Computed values

According to HSE06 hybrid DFT, SnGeSi6 (P-42m) (-2.4% biaxial strain in the (001) plane) has a theoretical band-gap energy of 0.43 eV.
At the HSEsol level, Al3B2P3As2 (R3m, No. 160) (+1.5% biaxial strain in the (0001) plane) shows a theoretical lowest direct bandgap of 1.285 eV, a strain energy per atom of 5.117 meV atom⁻¹ and an average of the two in-plane principal stresses (tension taken as positive) of 3.064 GPa.